Simulation summary

Task: estimate the PET-OMAD-S+D3(BJ) (machine-learned potential) result for ordered Al1.5Ga0.5Te5 (P1).
Answer: bulk modulus K 30 GPa